At the r²SCAN level, YbW$_4$C$_4$ in I4/m, no. 87 shows a shear modulus of 77 GPa and a Young's modulus of 208 GPa.